{"formula": "wurtzite AlN", "sg": "P63mc", "xc": "an estimate of the branch point", "charge neutrality level (CNL) measured from the top of the valence band [eV]": 2.76}